Simulation summary

According to r²SCAN+rVV10 shifted to the HSE06 gap, Hg$_{2}$ReBr$_{8}$ in C2/m, No. 12 has a n(589 nm) nearly ⊥ bc of 2.42, a refractive index for 589 nm light polarised parallel to the b-axis of 2.46 and a refractive index n for 589 nm light polarised at 4° to the c axis of 2.65. According to r²SCAN+rVV10, Pb(001) on TiO2(110) (rutile structure) (remark: this method failed a lab check: a work of adhesion's change between two substrates) has an ideal work of separation (W$_{sep}$) of 0.53 J/m2, a work of adhesion (capped at twice the metal surface energy) of 0.53 J/m2 and a Young's contact angle of 83 deg. According to r²SCAN, La$_{3}$PdPt$_{2}$Sn$_{3}$ in P-62m, No. 189 has an EFG asymmetry parameter η at the La site of 0.29. At the GW (G₀W₀@HSE06) level, CuHg$_{2}$GaTe$_{4}$ in I-42m, No. 121 shows a theoretical E$_{gap}$ of 0.75 eV. At the HSE level, the C interstitial ($\mathrm{C_{i}}$) in amorphous Ge$_{0.3333}$O$_{0.6667}$ (remark: this method missed its lab check; a learned potential made the glass; often inside a band) shows a standard deviation over sites of the vertical charge transition level above the VBM, charge +1 to +2 of 0.07 eV. At the r²SCAN level, SrHgSn in P6$_{3}$mc, No. 186 shows a Hg quadrupolar coupling magnitude of 233 MHz and a highest Hg NQR frequency of 117 MHz. At the r²SCAN level, the Mössbauer signal from 193Ir nuclei in Mg$_{4}$IrPt$_{3}$ in P4/mmm, No. 123 shows a Mössbauer quadrupole splitting of iridium of 0.77 mm/s, a principal EFG component V$_{zz}$ at the Ir site of 4.99 ×10²¹ V/m² and an EFG asymmetry parameter η at the Ir site of 0.00. According to r²SCAN + SOC, VCoNiPt in Pmmm, No. 47 has a m$_{L}$(Ni) with spins along the c direction of -0.003 Bohr magnetons and a Co orbital magnetic moment (spin quantization axis along b) of 0.031 Bohr magnetons. According to HSE, Sb vacancy in Sb2Te3 in C2/m (site 4i at 0.02 0 0.29) has a (+1/-1) defect level above the top of the valence band of 0.27 eV, a (+1/-1) defect level below the bottom of the conduction band of 0.25 eV, a (-1/-3) defect level above the top of the valence band of 0.28 eV and a (-1/-3) defect level below the bottom of the conduction band of 0.24 eV. According to HSE06 + SOC, conduction-band electrons in La$_{2}$Ti$_{2}$O$_{5}$Se$_{2}$ in C2/m, No. 12 has a maximum S²σ/τ at 600 K of 16 ×10¹⁰ W/(m K² s). At the r²SCAN with HSE06 band edges level, O-site N (NO) in SrCa$_{2}$O$_{3}$ in P-3m1, No. 164 (1b site (0, 0, 0.5), under growth conditions most favorable to the defect) shows a charge-state +2 formation energy (E$_{F}$ at the VB maximum) of -0.42 eV, a charge-state 0 formation energy (E$_{F}$ at the VB maximum) of 1.22 eV and a charge-state -1 formation energy (E$_{F}$ at the VB maximum) of 3.72 eV. At the r²SCAN level, La$_{2}$Au$_{3}$Al$_{4}$Si$_{2}$ in Cmmm, No. 65 shows an EFG asymmetry parameter η at the La site of 0.00 and an EFG asymmetry parameter η at the Si site of 0.12. According to r²SCAN, the Mössbauer signal from 193Ir nuclei in MgIr$_{2}$Si in P4/mmm, No. 123 has a Mössbauer quadrupole splitting of iridium of 1.31 mm/s, a principal EFG component V$_{zz}$ at the Ir site of 8.48 ×10²¹ V/m² and an EFG asymmetry parameter η at the Ir site of 0.00. At the HSE level, UIrS$_{4}$ in P2/m, No. 10 shows a theoretical monolayer band gap of 2.21 eV. According to r²SCAN with HSE06 band edges, Na-site Pr (PrNa) in RbNa$_{2}$BO$_{3}$ in Pmmn, No. 59 (remark: further charges may be stable; 4f levels left out) has a (+1/0) defect level below the bottom of the conduction band of 0.39 eV. According to HSE06 + SOC, Pb$_{3}$O$_{4}$ in Pbam, No. 55 has an undoped thermopower at 900 K with ∇T along c of -68 μV/K. At the r²SCAN with HSE06 band edges level, Sc-site Zr (ZrSc) in Ba$_{2}$Sc$_{2}$(B$_{2}$O$_{5}$)(BO$_{3}$)$_{2}$ in C2/c, No. 15 (4c site (0.25, 0.25, 0), most favorable growth conditions for this defect) (remark: further charges may be stable) shows a formation energy for E$_{F}$ in the middle of the band gap of -0.44 eV. At the HSE06 + SOC level, electrons in Pt2In2O7 in Fd-3m shows a thermoelectric power (TEP) at 600 K with doping of 1e+21 per cubic centimetre of -127 μV/K. According to r²SCAN + SOC, VNi$_{2}$Pt$_{5}$ in Pbam, No. 55 has a MAE/V of 0.20 MJ/m³ and an anisotropy energy E$_{ani}$ of 0.047 meV per magnetic atom. According to r²SCAN with HSE06 band edges, Sb-site Si (SiSb) in LaSbO$_{4}$ in P2$_{1}$/c, No. 14 (remark: further charges may be stable) has a (+1/-1) defect level above the top of the valence band of 1.60 eV and a (+1/-1) defect level below the bottom of the conduction band of 3.36 eV. According to r²SCAN+U+rVV10, FeO$_{3}$ in C2/m, No. 12 has a total magnetic moment per atom of 0.00 μ_B/atom. At the r²SCAN + SOC level, K2NiF4-type Rb$_{2}$MnF$_{4}$ shows a m$_{L}$(Mn) with spins along the c direction of 0.002 Bohr magnetons and a Mn orbital moment for magnetization along [110] of 0.002 Bohr magnetons. According to r²SCAN+rVV10, Ag$_{2}$TcBr$_{4}$F$_{2}$ in P-1, No. 2 has an electron effective mass m* along a direction tilted 14° from the reciprocal axis a* of 4.0 m_e, an electron effective mass along an axis tilted 14 degrees from [01−1] of 6.8 m_e and an electron effective mass along an axis tilted 2 degrees from [011] of 37 m_e. At the DD-RSH-CAM level, Sb vacancy in SrCaMgSbAs in Cmc21 shows a (+3/+2) defect level above the top of the valence band of 0.01 eV, a (+3/+2) defect level below the bottom of the conduction band of 1.69 eV, a (+2/+1) defect level above the top of the valence band of 0.51 eV, a (+2/+1) defect level below the bottom of the conduction band of 1.19 eV, a (+1/0) defect level above the top of the valence band of 1.58 eV and a (+1/0) defect level below the bottom of the conduction band of 0.12 eV.